DFT results

- non-crystalline Si₃N₄ with areal densities of 4.3 F and 4.3 NH per square nanometre, reaction F* + MoCl5 → Cl* + MoFCl4, supercell area 1.16 nm², p_gas = 10 Pa: transition-state theory on HSE06-D3(BJ)//r²SCAN+rVV10 (remark: r2SCAN+rVV10 missed its lab check on sticking probabilities; a lower path may exist; its edge-sharing tetrahedra may be unusually reactive; one patch of a glass that a learned potential made; the slab has a lower form; with estimated vibrations) log10 of net reaction events per site per second at 150 °C, disregarding competing reactions -5.7, log10 of net reaction events per site per second at 250 °C, disregarding competing reactions -4.7, log10 of net reaction events per site per second at 350 °C, disregarding competing reactions -4.0, log10 of net reaction events per site per second at 450 °C, disregarding competing reactions -3.5
- a-SiO₂ (4.1 Si-CH₃/nm²), reaction SiMe3(NMe2) → SiMe3* + NMe2* (opening one of the surface's Si-O bonds; SiMe3(NMe2) = (dimethylamino)trimethylsilane), supercell area 1.45 nm², p_gas = 10 Pa: transition-state theory on rev-vdW-DF2//r²SCAN+rVV10 (remark: this method missed its lab check on sticking probabilities; a higher saddle may lie on the way; an unconfirmed saddle; may include the release of crowding strain; one patch of a glass that a learned potential made; the product can fall back, so it assumes a further step that takes 1 s; the slab may have a lower form; with estimated vibrations) log10 of net reaction events per site per second at 150 °C, disregarding competing reactions -27.2, log10 of net reaction events per site per second at 250 °C, disregarding competing reactions -24.9, log10 of net reaction events per site per second at 350 °C, disregarding competing reactions -23.3, log10 of net reaction events per site per second at 450 °C, disregarding competing reactions -22.2
- amorphous Al₂O₃ surface with an OH density of 7.2 nm⁻², reaction O-H* + AlMe2(OiPr) → O-AlMe2* + iPrOH (AlMe2(OiPr) = isopropoxodimethylaluminium) at a full inhibitor layer of (dimethylamino)trimethylsilane (bound by SiMe3(NMe2) + H* → SiC3H9* + C2H7N; 2.7 per nm²), supercell area 1.11 nm², p_gas = 10 Pa: transition-state theory on ωB97M-V//r²SCAN+rVV10 (remark: not checked against measurements; from a constrained structure, not a true saddle; one patch of a glass that a learned potential made; the slab has a lower form; the top may be a constrained point on the way into the layer; with estimated vibrations) log10 of net reaction events per site per second at 150 °C, disregarding competing reactions -0.7, log10 of net reaction events per site per second at 250 °C, disregarding competing reactions -1.7, log10 of net reaction events per site per second at 350 °C, disregarding competing reactions -2.4
- bare W(110), reaction [CH3S]* + HfCp(NMe2)3 → NMe2* + [CH3S]Hf(C5H5)(NMe2)2 (HfCp(NMe2)3 = (cyclopentadienyl)tris(dimethylamido)hafnium) at a full inhibitor layer of methanethiol (bound by MeSH → CH3S* + ½ H2; 8.1 per nm²), less one molecule per cell,, 1.48 nm² cell, gas at 10 Pa: transition-state theory on r²SCAN+rVV10 (remark: not checked against measurements; from a constrained structure, not a true saddle; the final products' energy is unknown; the reference layer relaxed to a lower form; with estimated vibrations) log10 of net reaction events per site per second at 150 °C, disregarding competing reactions -59.8, log10 of net reaction events per site per second at 250 °C, disregarding competing reactions -49.8, log10 of net reaction events per site per second at 350 °C, disregarding competing reactions -42.9
- bare Ru(0001) slab, reaction Ru(dmbd)(CO)3 → C9H9O3Ru* + H* (by C-H scission; Ru(dmbd)(CO)3 = tricarbonyl(2,3-dimethylbutadiene)ruthenium) at a full inhibitor layer of acetylacetone (enol) (bound by Hacac → C5H7O2* + ½ H2; 2.5 per nm²), supercell area 1.57 nm², p_gas = 10 Pa: transition-state theory on rev-vdW-DF2//r²SCAN+rVV10 (remark: not checked against measurements; a product has no bond to the surface, and might desorb; an unconfirmed saddle; assumes that the H is carried off; its electronic state is in doubt; with estimated vibrations) log10 of net reaction events per site per second at 150 °C, disregarding competing reactions -16.7, log10 of net reaction events per site per second at 250 °C, disregarding competing reactions -14.1, log10 of net reaction events per site per second at 350 °C, disregarding competing reactions -12.2
- amorphous HfO2 with 6.7 OH per nm², reaction SiMe3(NHSiMe3) → SiMe3* + NHSiMe3* (SiMe3(NHSiMe3) = hexamethyldisilazane), 1.19 nm² cell, gas at 10 Pa: transition-state theory on rev-vdW-DF2//r²SCAN+rVV10 (remark: this method missed its lab check on sticking probabilities; a product has no bond to the surface, and might desorb; one patch of a glass that a learned potential made; the product can fall back, so it assumes a further step that takes 1 s; with estimated vibrations) log10 of net reaction events per site per second at 150 °C, disregarding competing reactions -9.8, log10 of net reaction events per site per second at 250 °C, disregarding competing reactions -10.3, log10 of net reaction events per site per second at 350 °C, disregarding competing reactions -11.3, log10 of net reaction events per site per second at 450 °C, disregarding competing reactions -12.0
- TiN(100) (clean surface), reaction Ru(EtCp)2 → C14H17Ru* + H* (by C-H scission, with the H going to the surface's N; Ru(EtCp)2 = bis(ethylcyclopentadienyl)ruthenium), supercell area 1.16 nm², p_gas = 10 Pa: transition-state theory on r²SCAN+rVV10 (remark: this method missed its lab check on sticking probabilities; crowded by its periodic images; its electronic state is in doubt; the product can fall back, so it assumes a further step that takes 1 s; with estimated vibrations) log10 of net reaction events per site per second at 150 °C, disregarding competing reactions -9.2, log10 of net reaction events per site per second at 250 °C, disregarding competing reactions -10.2, log10 of net reaction events per site per second at 350 °C, disregarding competing reactions -10.8, log10 of net reaction events per site per second at 450 °C, disregarding competing reactions -11.2
- bare Pt(111) slab, reaction Hf(NMe2)4 → C8H23HfN4* + H* (by C-H scission; Hf(NMe2)4 = tetrakis(dimethylamido)hafnium) at a full inhibitor layer of butanethiol (bound by BuSH → C4H9S* + ½ H2; 5.4 per nm²), less one molecule per cell,, supercell area 1.67 nm², p_gas = 10 Pa: transition-state theory on r²SCAN+rVV10 (remark: not checked against measurements; a product has no bond to the surface, and might desorb; an unconfirmed saddle; assumes that the H is carried off; with estimated vibrations) log10 of net reaction events per site per second at 150 °C, disregarding competing reactions -17.3, log10 of net reaction events per site per second at 250 °C, disregarding competing reactions -15.2, log10 of net reaction events per site per second at 350 °C, disregarding competing reactions -13.7